Task: estimate the MACE-MPA-0 (machine-learned potential) result for Ni₅CoFeHf₂ (P1̄).
Answer: S-wave velocity of the polycrystalline material 2.590 km/s and Debye characteristic temperature from elastic data 367.0 K